[HSE06] Pb2AlNbO6 (Fm-3m), on the lattice of Ba2AlNbO6: stiffness matrix element C44 = 109.3 GPa, Poisson's ratio (Hill) = 0.274, polycrystalline longitudinal elastic wave velocity vl = 5.620 km s⁻¹, S-wave velocity of the polycrystalline material = 3.138 km s⁻¹, Debye temperature from elastic wave velocities = 447.6 K
[PBEsol+SOC] Hf4TiW (No. 38): DOS within ~0.2 eV of EF = 1.264 states/eV per atom
[PBEsol] TiW2NiSi4 (No. 6), [010] axis strained uniaxially by +1.2%: DOS within ~0.2 eV of EF = 0.686 states/eV per atom, strain energy per atom = 0.359 meV/atom, tension-positive uniaxial stress = 0.977 GPa
[HSE06] LaZnGe (P63/mmc): stiffness matrix element C33 = 116.2 GPa, stiffness matrix element C44 = 58.13 GPa, Poisson's ratio (Hill) = 0.192, polycrystalline longitudinal elastic wave velocity vl = 4.821 km s⁻¹, S-wave velocity of the polycrystalline material = 2.977 km s⁻¹, Debye temperature from elastic wave velocities = 342.5 K
[HSE06@PBE] Zr3HfO8 (Pmm2), +4.5% shear strain between [100] and [010]: calculated minimum vertical band gap = 6.007 eV
[HSE06+D3(BJ)] InNbS3 (No. 11), biaxially strained by +0.5% in the (100) plane: calculated energy gap = 0.00 eV
[PBEsol] TiSn (No. 194): lowest Γ-point phonon frequency excluding acoustic modes (imaginary reported as negative) = 44.96 1/cm
[r²SCAN] VFeCoAg (No. 47) (remark: doubtful: it relaxed to a cell whose proportions differ from the given one's by over 8%): net magnetic moment μ = 0.38 μB per atom
[HSE06] NbSiC2 (Pmc21): calculated energy gap = 0.00 eV
[PBEsol] Ta2C (tantalum hemicarbide) (No. 62), same cell size and shape as Mo2C: avg. NN distance rNN = 2.097 Å, ⟨d⟩ from the Ta site to its 3 NNs = 2.108 Å
[r²SCAN] CeCu2BiO2Se2 (No. 99): ΔEf = -1.43 eV/atom
[r²SCAN] α-bismuth oxide (No. 14), biaxially strained by +3% in the (001) plane: strain energy per atom = 8.654 meV/atom, average of the two in-plane principal stresses (tension taken as positive) = 2.790 GPa